Calculated properties

At the DFT (r2SCAN) level, Mg3Sc2Y3 [Immm] shows a magnetisation μ0M of 0.016 T and a degree of spin polarisation at the Fermi energy of -11 %.